Simulation summary

SnGeS2 in Pmn21, no. 31 by r2SCAN and r2SCAN+rVV10 (remark: signs depend on the cell's orientation) → r51^ion 0.56 pm/V, r33^ion 3.69 pm/V, r13^ion 2.01 pm/V, r23^ion -0.15 pm/V, r42^ion 0.22 pm/V